Mg3Ni7B2C (space group Cm), nonmagnetic calculation by r²SCAN => ρ 5.88 g/cm3, cohesion energy 4.60 eV per atom, density of states at the Fermi level 0.443 per eV per atom
MgO (magnesium oxide) (space group Fm-3m) by r²SCAN+rVV10 => ρ 3.63 g/cm3, formation energy ΔEcp relative to the most competing phases -1578 meV per atom, cohesion energy 5.36 eV per atom; vs experiment: density 3.56 g/cm³ (periclase), cohesive energy 1000 kJ/mol
SrZn15S16 (space group Pm) by GGA-PBEsol => ρ 4.11 g/cm3, formation energy ΔEcp relative to the most competing phases 36 meV per atom
Y8ThC2N4F6 (space group C2/m) by r²SCAN => ρ 6.08 g/cm3, formation energy ΔEcp relative to the most competing phases 28 meV per atom, cohesion energy 6.31 eV per atom, density of states at the Fermi level 0.14 per eV per atom
RaCu2Te2 (space group Pnma) by r²SCAN+rVV10 => ρ 7.68 g/cm3, formation energy ΔEcp relative to the most competing phases 22 meV per atom, cohesion energy 3.80 eV per atom
D019 Zr3Al by r²SCAN => ρ 5.92 g/cm3, formation energy ΔEcp relative to the most competing phases 9 meV per atom, cohesion energy 5.47 eV per atom, density of states at the Fermi level 0.60 per eV per atom; vs experiment: Zr3Al (Pm-3m): density 5.971 g/cm³ (X-ray density)
Mg2Nb2CSe2Cl2 (space group P-3m1) by optB86b-vdW => ρ 4.83 g/cm3, formation energy ΔEcp relative to the most competing phases 99 meV per atom, density of states at the Fermi level 0.13 per eV per atom
PrBi8Fe7(BO3)16 (space group R-3) by r²SCAN+U => ρ 5.86 g/cm3, formation energy ΔEcp relative to the most competing phases 26 meV per atom
Sc5In7Pb8 (space group I4/m) by r²SCAN => ρ 8.81 g/cm3, cohesion energy 3.20 eV per atom, density of states at the Fermi level 0.491 per eV per atom
HgMo2Te4 (space group R-3m) by r²SCAN+rVV10 => ρ 8.10 g/cm3, formation energy ΔEcp relative to the most competing phases 15 meV per atom, cohesion energy 3.47 eV per atom
NaSc2B3 (space group P-3m1) by r²SCAN+rVV10 => ρ 2.79 g/cm3, formation energy ΔEcp relative to the most competing phases 72 meV per atom, cohesion energy 5.36 eV per atom, density of states at the Fermi level 0.46 per eV per atom
Ru3Nb5O16 (space group P1) by r²SCAN => ρ 6.32 g/cm3, formation energy ΔEcp relative to the most competing phases 58 meV per atom, cohesion energy 6.33 eV per atom, density of states at the Fermi level 0.09 per eV per atom
LaGeSe3 (space group P21/c) by r²SCAN+rVV10 => ρ 5.60 g/cm3, formation energy ΔEcp relative to the most competing phases 1 meV per atom, cohesion energy 4.61 eV per atom
Li2ZnSnS4 (space group Pmn21) by r²SCAN+rVV10 => ρ 3.23 g/cm3, formation energy ΔEcp relative to the most competing phases -1 meV per atom, cohesion energy 3.63 eV per atom; vs experiment: Li2ZnSnS4 (phase not stated): density 3.173 g/cm³ (calculated from X-ray cell)
Sc3SbO7 (space group C2221) by r²SCAN => ρ 4.84 g/cm3, formation energy ΔEcp relative to the most competing phases 58 meV per atom, cohesion energy 6.23 eV per atom
Lu4Ni3Si3I (space group P-6m2) by r²SCAN => ρ 8.52 g/cm3, formation energy ΔEcp relative to the most competing phases 23 meV per atom, cohesion energy 5.12 eV per atom, density of states at the Fermi level 0.26 per eV per atom